Simulation summary

Compound; Space group; Case; Method; Result
(0 0 1)-oriented triclinic tin(IV) pyrophosphate surface; P-1; outermost layer O, subsurface PO, from the bulk band edges; r²SCAN; ionization potential (IP) 8.7 eV
(0001)-oriented trigonal Ge2As2Te5 surface; P-3m1; outermost layer Te, subsurface As; r²SCAN+rVV10; surface energy σ 0.2 J/m²
cubic Zr2Ir6B; Fm-3m; -; r²SCAN; E_form -0.9 eV atom⁻¹
hexagonal Bi(BF4)3; P6_3/m; self-localized hole; r²SCAN; "polaron binding energy 2.18 eV; level position above the VBM 4.99 eV; lattice distortion energy 2.81 eV"